Computed values

SrSiOSe2 (P2_12_12_1) was studied in hybrid DFT (HSE06) (remark: doubtful: it includes the strain energy of another functional's geometry), where its E_f equals -1.95 eV per atom.